First-principles data

formula & symmetry & case & method & result \\
\hline
Mn$_{2}$CoPt$_{2}$Pd$_{3}$ & Amm2 & at 20 GPa & DFT (PBEsol) & DOS within ~0.2 eV of E$_{F}$ 1.089 states/eV per atom; spin polarization P close to the Fermi level 27.67 %; largest local spin magnetic moment μ$_{spin}$ 3.320 μB \\
Ag2ZnGa2S5 & Cm & -1.5% biaxial strain in the (001) plane, other dimensions held & TASK & computed electronic band gap 1.87 eV \\
Ti$_{4}$TaC$_{5}$ & I4/m & - & DFT (PBEsol) & C$_{33}$ 599.4 GPa; C$_{44}$ 192.2 GPa; polycrystalline Poisson's ratio ν (Hill average) 0.205; longitudinal wave speed c$_{L}$ in a polycrystal 8.896 km s⁻¹; isotropic aggregate V$_{S}$ 5.417 km s⁻¹; Debye temperature Θ$_{D}$ from the average sound velocity 823.5 K \\
TaTi2Se4Te2 & P3m1 & - & r²SCAN+D3(BJ) & calculated density 6.389 g/cc; average nearest-neighbour interatomic distance 2.649 angstrom; cell length a 3.551 angstrom; lattice parameter c 20.18 angstrom; average nearest-neighbor distance at the 6-coordinate Ti site 2.588 angstrom \\
TaSSe & R3m & - & rev-vdW-DF2 & V/N 20.7 Å^3/atom \\
Bi$_{2}$Te$_{3}$ & - & nanosheet & DFT (r2SCAN) & average nearest-neighbour interatomic distance 2.981 angstrom; thickness t measured between outermost atomic centres 6.586 angstrom; cell length a 4.393 angstrom; lattice constant b 11.01 angstrom; mean first-shell distance at the Bi site 3.098 angstrom \\
PuOs$_{2}$ & P6$_{3}$/mmc & +1.5% shear strain between [1-100] and [11-20] & DFT (r2SCAN) & total magnetic moment per atom 1.36 μB per atom \\
PbCdSn$_{2}$Se$_{4}$ & Imma & - & DFT (PBEsol) & V/N 25.9 Å^3/atom \\
MgGa$_{2}$Se$_{2}$S$_{2}$ & C2 & - & hybrid DFT (HSE06) & computed electronic band gap 2.66 eV \\
CBr$_{4}$ & I$\bar{4}$2m & - & r²SCAN+D3(BJ) & computed minimum direct energy gap 2.895 eV \\
orthorhombic V3WCN2 & Imm2, #44 & - & BEEF-vdW & DOS within ~0.2 eV of E$_{F}$ 0.598 states/eV per atom \\
Rh$_{4}$Co$_{5}$Ni & P$\bar{6}$m2 & +1% uniaxial strain along [11-20] & PET-OMat-S (machine-learned potential) & V/N 12.4 Å^3/atom \\